At the r2SCAN+U shifted to the HSE06 gap level, Mn2O5Sr2 (Cmmm) shows a RI (long-wavelength limit) of 2.19, an electronic contribution to the dielectric constant of 4.82, a RI at 589 nm of 2.35, a Δn (long-wavelength limit) of 0.130, a Δn(589 nm) of 0.242 and a photon energy at which the direct absorption coefficient reaches 1 μm⁻¹ of 2.51 eV.
At the r2SCAN meta-GGA level, LaLiOS (P4/nmm) shows a m* of holes parallel to the (001) plane of 1.4 m₀ and a hole effective mass along the c axis of 1.7 m₀.
According to r2SCAN meta-GGA, Bi4O14Ta3 (C2/c) has a bulk modulus −V(∂P/∂V) of 98.6 GPa.
At the r2SCAN meta-GGA level, Hf2TiAuC (P4/mmm) shows an electronic density of states N(EF) with SO coupling of 0.35 per eV per atom.